First-principles data

WN (tungsten mononitride) (Pm-3m, #221), Fe diffusing interstitially
functional: PBEsol on r²SCAN geometries
local magnetic moment on Fe in the transition state: 0 μB

Nb (columbium) (Im-3m, #229), F in an interstitial position, energetically preferred site, F with 6 neighboring Nb
functional: r2SCAN
remark: rough, from a coarse k-mesh
defect relaxation volume: 10.2 Å^3

bare Ru(0001), band of the symmetric Ru-Si stretch of Si bonded to two C and three Ru (mixed with the motion of the slab's own bonds; one mode per cell) at the reacting site after the step SiMe3* → SiMe2* + Me* (earlier: SiMe3(NMe2) dissociates at its bond to NMe2), 1.0 nm² cell
functional: r²SCAN+rVV10
remark: the product may have lower forms
average bond length for the stretching mode: 2.401 Å
Cartesian interatomic force constant along the bond: 6.0 eV/Å²
assigned motion's contribution to the vibrational band: 37 %

α-quartz SiO2(10-10) with a vicinal OH density of 7.6 per nm², band of the O-H stretch of hydrogen-bonded OH bonded to Si (the lower in wavenumber of 2 such; one mode per cell) at the reacting site after the step O-H* + HfCl4 → O-HfCl3* + HCl, simulation cell of 1.3 nm²
functional: PBEsol
remark: not checked against measurements; the product may have lower forms; rough, from few k-points
in-plane infrared intensity Ix + Iy per cell: 790 km/mol

amorphous multicomponent oxide with In, Ga and Zn cations in a mole ratio of 2:1:2, O atom (of a hydroxyl; neighbours Ga at 1.92 Å (which has 4 O), In at 2.15 Å (6 O); H at 0.989 Å; 0.99 Å from the defect) at an O vacancy holding two H (charge +2; as one H on metal and a hydroxyl; the missing O was bonded to 1 In, 1 Ga and 1 Zn; nearest metals Ga at 1.7 Å, In at 2.3 Å, Zn at 2.4 Å, In at 3.3 Å and Zn at 3.4 Å)
functional: HSE06 ΔSCF on r²SCAN geometries
remark: a learned potential made the glass; without the cell's charged background, about 0.2 eV higher per unit of positive charge
core-electron binding energy shift ΔCEBE of O 1s from the O mean in the defect-free film: 1.72 eV

HfC (hafnium(IV) carbide) (Fm-3m, #225), Sb-for-C substitution
functional: r2SCAN
Bader charge on Sb: -1.05 e
atomic magnetic moment of antimony: 0 μB
defect relaxation volume: 21.5 Å^3
shortest Sb-Hf interatomic distance: 2.57 Å
shortest Sb-C interatomic distance: 3.32 Å

α-Al2O3(0001) bearing 15.3 bridging OH per nm² (hydroxylated), reaction O-H* + InCp → O-In* + CpH (first ligand exchange), simulation cell of area 1.37 nm²
functional: transition-state theory on RPBE//r²SCAN+rVV10
remark: r2SCAN+rVV10 missed its lab check on barriers
log_10 r for barrier crossing from the gas phase (r in s⁻¹ per unoccupied site, p = 1 Torr, T = 100 °C): -21.8
log_10 r for barrier crossing from the gas phase (r in s⁻¹ per unoccupied site, p = 1 Torr, T = 200 °C): -16.9
log_10 r for barrier crossing from the gas phase (r in s⁻¹ per unoccupied site, p = 1 Torr, T = 300 °C): -13.6
log_10 r for barrier crossing from the gas phase (r in s⁻¹ per unoccupied site, p = 1 Torr, T = 400 °C): -11.3

amorphous In-Ga-Zn oxide (In:Ga:Zn = 3:1:1), O atom (bonded to 3 In and 1 Zn; 2.66 Å from the defect) at an O vacancy (charge +2; the missing O was bonded to 4 In; nearest metals In at 2.2 Å, In at 2.5 Å, In at 2.6 Å, In at 2.7 Å and In at 3.1 Å)
functional: r2SCAN
remark: such values missed their lab check; a learned potential made the glass; the sign means little, as η is near 1
¹⁷O quadrupole coupling C_Q (eQV_zz/h): -3.39 MHz
asymmetry parameter η of the electric field gradient tensor: 0.96

bare (001) surface of monoclinic HfO2, O atom (in HO2; bonded to H and O, and to Hf of the surface; donating an H bond to O) of reacted H2O2 (split into HO2 (on Hf) and H (on O)), areal coverage of 0.95 per square nanometer
functional: PBEsol ΔSCF on r²SCAN+rVV10 geometries
remark: not checked against measurements; the surface is metastable, as it has a lower form; other products may be lower; less sure, as electrons probably drifted into a level that the hole pulls down
O 1s XPS chemical shift vs. O bonded to both H and O in the free H2O2 molecule: -1.77 eV

bare WC(0001), ending in W, ordered monolayer of the phosphonic acid C10H6F17O3P (R-PO(OH)2 → RPO3H* + ½ H2, R = 1H,1H,2H,2H-perfluorodecyl), 2.73 molecules per nm², 1 per cell
functional: r²SCAN+rVV10 on rev-vdW-DF2 geometries
remark: not checked against measurements
reaction energy per molecule relative to the uncoated surface and gas-phase molecules (negative = favorable): -3.38 eV
work function of the unfunctionalized surface: 5.15 eV

the aqueous cleavage of the Si-N bond of Si(NH2)2(OH)-NHSiH3 (a cluster model of silicon nitride) by HF2⁻, 1 further explicit water, etchant at 1 mol/L, associative path
functional: DLPNO-CCSD(T)/CBS//B3LYP-D4 plus ωB97M-V/SMD solvation
remark: this method missed its lab check; the change with temperature is unreliable; probably overstates the barrier, as another protonated group would leave first; with so few waters the barrier may be far off; ωB97M-V's Si-N barriers are far below those from measured etch rates
log10 of the pseudo-first-order Eyring rate constant per bond in s⁻¹ at 80 °C and 1 mol/L etchant: 2.3

hydroxylated (-111) face of monoclinic-phase ZrO2 bearing 4.5 bridging OH groups per square nanometer, C atom (bonded to 3 H and N; C-N 1.42 Å) of intact adsorbed Ta(NMe2)5, areal coverage of 0.75 per square nanometer
functional: HSE06 ΔSCF on r²SCAN+rVV10 geometries
remark: not checked against measurements; at best metastable, as a reacted form is lower; a bond of the surface opens
C 1s CLS relative to the C bound to 3 H and N in gas-phase PDMAT: -0.87 eV

initially unpassivated, dimerized silicon (100) in the buckled p(2×2) structure, after adsorbing 0.8 sulfur atoms per nm², removal of one surface atom as Si(g), cell area 1.18 nm²
functional: r²SCAN+rVV10
remark: not checked against measurements; an upper bound
E_removal (easiest site found, any ligands from the surface): 4.86 eV

zinc-blende GaP (F-43m), interstitial H next to interstitial H, charge 0, D2d symmetry
functional: r2SCAN
length of the defect's H-H bond from a single-k-point calculation in a supercell of 64 sites: 0.749 Å
net μ_spin: 0 μB

amorphous multicomponent oxide with In, Ga and Zn cations in a mole ratio of 1:3:6, Ga atom (neighbours O at 1.86, 1.88 and 1.91 Å; nearest metal Ga at 2.68 Å; 4.28 Å from the defect) with the most spin in its sphere at an O vacancy holding one H (charge 0; as H on metal; the missing O was bonded to 1 Ga and 3 Zn; nearest metals Zn at 1.5 Å, Ga at 2.0 Å, Zn at 2.5 Å, Ga at 3.1 Å and Zn at 3.1 Å)
functional: LAK on r²SCAN geometries
remark: a learned potential made the glass; this form is never the stable one in HSE06
integrated s spin density within the atom's PAW sphere: 0.120 electrons
p-electron spin moment of the atom within its PAW sphere: 0.113 electrons
local d spin magnetization in the PAW sphere: 0.004 electrons

HfO2 (Pca2₁) doped with Ce at 6.25% of the cation sublattice, (001) film under +3% biaxial strain, one quasirandom Hf30Ce2O64 supercell, lowest of the unconstrained polarization-reversal paths found, 32 f.u. reversed
functional: r²SCAN+rVV10
remark: not checked against measurements; the path passes a structure below both polar states; its saddle is one of uniform reversal
polarization switching barrier: 6.5 meV per formula unit

4H-carborundum, Mo in an interstitial position, 4H polytype, charge +1, spin 1/2, about C3v symmetry, nucleus: Si with 4 C at 1.78 to 2.06 Å and 1 Mo at 2.19 Å, 2.19 Å from the atom with the most spin, mean of 3 alike
functional: DD-PBE0 on HSE06 geometries
spin density integrated over the atom's Voronoi cell: 0.017 electrons

As2Se3 (diarsenic triselenide) (C2/m, #12), Pd-for-As substitution, at the 4i position with 3 Se nearest neighbours at 2.47 Å on average
functional: DD-RSH-CAM
minimum Pd–As interatomic distance in charge state -3: 2.39 Å
Δr(Pd) from the lattice site, q = -3: 0.95 Å

wurtzite AlN (P63mc), Sr on Al's site, charge +1, spin 1, about Cs symmetry, nucleus: Al with 4 N at 1.87 to 1.90 Å, 4.5 Å from the atom with the most spin, mean of 2 alike
functional: HSE06
remark: the isotropic part lacks core polarization
²⁷Al isotropic hyperfine coupling constant: 2.56 MHz
axial part b of the aluminum-27 hyperfine interaction (A∥ = A_iso + 2b): 0.88 MHz

amorphous phase of Al2SiO5, one Ne atom, at one cell's bottleneck, in a ring of 4 Al, 2 Si and 6 O atoms, centred 1.43 Å from the nearest atom of the undisturbed glass, closest contact Ne to O 2.23 Å
functional: PBE0-D3(BJ) on r²SCAN+rVV10 geometries
remark: not checked against measurements; a learned potential made the glass; counted from a lower form of the glass
migration energy Em (deepest site to the peak of the lowest-barrier path across the glass): 1.80 eV

α-molybdic anhydride, Cu in an interstitial position, μi = μi(pure element) for every species
functional: HSE06
remark: a lower state may be missing; not checked against measurements
formation energy for EF in the middle of the band gap: -0.68 eV
stable charge state q at midgap EF: 2 e
defect formation energy ΔHD,q (q = +3, EF = EV): -4.42 eV
defect formation energy ΔHD,q (q = +2, EF = EV): -4.20 eV
defect formation energy ΔHD,q (q = +1, EF = EV): -1.92 eV
defect formation energy ΔHD,q (q = 0, EF = EV): 1.28 eV

amorphous indium gallium oxide with an atomic In:Ga ratio of 2:1, In atom (bonded to 5 O and 1 H; to 6 O without the defect; 2.00 Å from the defect) at interstitial H (charge -1; as H on metal; nearest metals In at 2.0 Å, In at 2.0 Å, Ga at 3.0 Å, Ga at 3.2 Å and In at 3.5 Å)
functional: r2SCAN
remark: not checked against measurements; a learned potential made the glass; usually not the lowest form at this charge; includes a lasting rearrangement of the glass; without the cell's charged background, about 0.2 eV higher per unit of positive charge; with the core hole its sign may differ
initial-state In 1s core-level binding energy shift relative to the In average in the defect-free film: 0.00 eV
change in the atom's initial-state In 1s binding energy on introducing the defect: 0.14 eV

Ge vacancy near the interface between SiO2 and relaxed Si0.25Ge0.75(001), depth in Si0.25Ge0.75 = 6.1 Å relative to interface 2, first-shell neighbours 3×Ge, 1×Si
functional: TASK
remark: one site in one model; one charge is only metastable; the same calculation in HSE06 missed its lab check
energy of the -3/-4 transition level relative to the valence-band edge of Si0.25Ge0.75: 1.12 eV

interstitial O in the Si2N2O/Si(001) interface region, bonded to 2 Si (charge 0) or 2 Si (charge -2), 0.6 Å into Si from interface 2
functional: r2SCAN
remark: one site in one model; one charge is only metastable; its rebonding leaves an atom further out short of a bond; the defect moves or rebonds away from this site; the same calculation in HSE06 missed its lab check
0/-2 CTL with respect to the VBM of Si: 1.70 eV
-1/-2 CTL with respect to the VBM of Si: -0.37 eV